Crystal	Space group	System	Method	Remark	Result
ZrSiN2O	Cc, monoclinic	-	PET-OMAD-S (machine-learned potential)	without LO-TO splitting	highest zone-center phonon frequency 1000 cm-1
Al3In2As5	Imm2, orthorhombic	-	DFT-PBEsol	-	volume 25 Å³/atom
TaNi6Cu	P-6m2, hexagonal	-	DFT-PBEsol	-	volume 11 Å³/atom
CaBa4Se3S2	Cm	-	r²SCAN-L	-	computed smallest direct gap 2.437 eV
YIn2AlN4	Pm, monoclinic	-	DFT (r2SCAN)	-	mean electron effective mass 0.17 m_e
MgHgZn2Te4	P3m1, trigonal	-	hybrid DFT (HSE06)	-	computed band gap 1.3 eV
InGa2P3	P3m1, trigonal	-0.8% biaxial strain in the (0001) plane	PET-MAD-S 1.6+D3(BJ) (machine-learned potential)	-	energy relative to the unstrained cell 1.450 meV/atom; mean in-plane stress, positive in tension -1.356 GPa
LaFe2Ga2	I4/mmm	-	DFT-PBEsol	-	formation energy -0.2 eV/atom
VGaRu2	P4/mmm, tetragonal	-	hybrid DFT (HSE06)	-	computed band gap 0.0 eV
CdMnTe2	Pmm2, orthorhombic	on the lattice of CdZnTe2	DFT-PBEsol	-	density of states within about 0.4 eV of the Fermi level 0.273 states/eV per atom; spin polarisation near the Fermi level -54.87 %; largest spin moment on one atom 4.340 μB
antifluorite rubidium monoxide	Fm-3m, cubic	-	DD-r²SCANH	-	computed band gap 3.8 eV
Sn2SSeTe2	P3m1, trigonal	-2% biaxial strain in the (0001) plane	rVV10	without LO-TO splitting	highest zone-center phonon frequency 244 cm-1
CoIrGe2	Pmn2_1, orthorhombic	+2% uniaxial strain along [010]	DFT (r2SCAN)	without LO-TO splitting	highest zone-center phonon frequency 286 cm-1
BeZnSe2	P-4m2, tetragonal	-	DFT (LDA)	-	computed band gap 2.4 eV
Zr4Si2CN	P-3m1, trigonal	on the lattice of Ti4Si2CN	hybrid DFT (HSE06)	-	computed band gap 0.0 eV
Sc2IrAg	Fm-3m, cubic	-	vdW-DF-cx	-	computed band gap 0.0 eV
SrMgAl4	P6/mmm	-	mBEEF	-	formation energy -0.2 eV/atom
In2GaP3	I-4m2	-2.25% biaxial strain in the (001) plane	PET-OMAD-S (machine-learned potential)	-	energy relative to the unstrained cell 7.329 meV/atom; mean in-plane stress, positive in tension -2.238 GPa
La2RhGe	Amm2	-	DFT-PBEsol	without LO-TO splitting	highest zone-center phonon frequency 175 cm-1
Cs2KIn2I5	C2/m	-	GW (G0W0 from PBEsol)	-	computed band gap 3.4 eV
BaMgZnSe3	Cmcm, orthorhombic	-	DFT (r2SCAN)	-	mean electron effective mass 0.39 m_e
Na2MgC2O6	R-3m, rhombohedral	-	MACE-MPA-0 (machine-learned potential)	-	formation energy -2.0 eV/atom
B2NP	P-4m2, tetragonal	+3% biaxial strain in the (110) plane, other dimensions held	DFT-PBEsol	-	lowest optical phonon at the zone centre (negative if imaginary) 245.5 cm⁻¹
ZnHfN2	I-42d, tetragonal	-	AM05	-	lowest optical phonon at the zone centre (negative if imaginary) 131.5 cm⁻¹